cubic CsClO₄, (100) face / r2SCAN meta-GGA / ionization potential (IP) 7.4 eV
Y₂TeSe₂ [Immm, #71], (011) face / r2SCAN+rVV10 / ionization potential (IP) 5.8 eV
orthorhombic LaYO3 [Pnma], (100) surface / r2SCAN meta-GGA / ionization potential (IP) 5.4 eV
bayerite AlO₃H₃, (100) face / r2SCAN+rVV10 / ionization potential (IP) 6.5 eV